α-cristobalite SiO$_2$ (101) with silanol number α$_{OH}$ = 4.9 nm⁻² (single silanols), C atom (in a molecule with no bond to the surface; bonded to 2 O and C) of intact adsorbed acetic acid, adsorbed at an areal density of 0.61/nm² by r²SCAN ΔSCF on r²SCAN+rVV10 geometries (remark: its lab check passed, but had no case like this; less sure, as electrons probably drifted into a level that the hole pulls down) → E$_B$(C 1s) (adsorbate-free surface E$_{vac}$ = 0, calibrated to one experimental line) 295.33 eV